DFT results

DD-PBE0 on HSE06 geometries gives substitutional Cd (Cd_{C}) in diamond (C) (charge -1, spin 1/2, about C3v symmetry, nucleus: C with 4 C at 1.54 to 1.57 Å, 4.7 Å from the atom with the most spin, mean of 3 alike) an isotropic ¹³C hyperfine coupling a of 4.86 MHz, an axial ¹³C hyperfine coupling b (A∥ = a + 2b) of 0.45 MHz and a net spin on the atom (in its Voronoi cell) of 0.004 electrons.

PBEsol on HSE06 geometries gives F on C's site next to vanadium (V, which isn't a vacancy) on Si's site in 4H-SiC [P63mc] (4H polytype, charge -1, spin 3/2, on the hexagonal site of Si and the quasi-cubic site of C, about Cs symmetry, nucleus: C with 3 Si at 1.84 Å and 1 V at 2.04 Å, 2.04 Å from the atom with the most spin) an isotropic ¹³C hyperfine coupling a of -8.67 MHz, an axial ¹³C hyperfine coupling b (A∥ = a + 2b) of -0.55 MHz and a net spin on the atom (in its Voronoi cell) of 0.006 electrons.